With DFT-r2SCAN, we obtain for a statistically disordered mixed crystal of ZnxCu1−xWO4 (x = 0.125) (space group #13) (remark: The cell didn't keep the structure that is given, since it was strained by 7%, so its values are those of a distorted form) a mean bond length d_av(Zn–O) of 2.15 Å and a mean bond length d_av(Cu–O) of 2.11 Å.

With r2SCAN with HSE06 band edges, we obtain for the O_i defect in Ca2O4Pd (space group #55) (remark: further charges may be stable) an E_ZPL (hole capture, initial charge -1) of 1.84 eV and a structural relaxation energy after a defect of charge -1 captures a hole of 1.52 eV.

With DFT-HSE06, we obtain for the (010) surface of alpha-ZnP2O6 (space group C2/c) (ending in 2 O over Zn, from the bulk band edges) a valence band maximum below the vacuum level of 11.15 eV.

Calculations on the (10-10) surface of Al4C4Hf (space group #164) (terminated by HfAl2C2 over Al4C4) with DFT-r2SCAN yield a vacuum work function of 4.24 eV.

With DFT-r2SCAN, we obtain for the (11-20) surface of AgGeLa3S7 (space group #173) (terminated by half a layer of Ag2Ge2S2 over S, from the bulk band edges) a valence band maximum below the vacuum level of 5.79 eV.

Calculations on a dilute Cu solute in hP12-WB2 (space group P63/mmc) with DFT-r2SCAN (remark: it replaces W; with a chemical potential of -0.51 eV for the replaced atom) yield an impurity solution energy relative to its pure element of 1.16 eV.

Calculations on the V_Se defect in chalcopyrite copper aluminium diselenide (space group #122) with r2SCAN with HSE06 band edges yield a photoluminescence linewidth at 300 K for recombination of a valence-band hole with the defect in charge state -1 of 0.26 eV.

Calculations on the (100) surface of Ni2O8Te3 (space group #15) (terminated by half a layer of O over half a layer of Te, half a layer of O and O) with r2SCAN+U yield a local magnetic moment of the topmost Ni atoms of 1.67 Bohr magnetons.